When a nanosheet of vanadium(III) chloride in R-3 (1 layer) is calculated with DFT-LDA, the DOS near E_F (about ±0.2 eV) is 1.010 states/eV per atom, the spin polarization P close to the Fermi level is 100 % and the maximum spin magnetic moment on a single atom is 1.778 Bohr magnetons. When Cl substituting for S in nickel subsulfide in R32 (under -3% of biaxial strain in the (0001) plane, 12.5% Cl) is calculated with DFT (PBE), the length of lattice vector a is 5.551 angstrom, the unit-cell edge length c is 7.393 angstrom, the doped-site bond distance d_avg, averaged over the 6 nearest neighbours is 2.339 angstrom and the change in average atomic volume is 1.097 %. We ran DFT (PBEsol) on the (001) face of cesium telluride in Pnma (22.8 Å film) and found that its ionization potential is 3.1 eV. Experiment gives Cs2Te (Pnma) an ionisation energy of 3.5 eV (photoemission threshold, Eg + Ea). We ran DFT (PBE) on zinc silicon phosphide in R3m and found that its mean atomic volume is 20 Å³/atom.